Computed values

[LDA] tiemannite (HgSe), [110], [001] shear strain component = +1.2%: calculated band gap = 0.0 eV; vs experiment: unstrained HgSe (F-43m): band gap 0.0 eV (zero-gap material)
[r2SCAN] Pb6STe5 (C2/m), +1% biaxial strain in the (010) plane: volume = 34 Å³/atom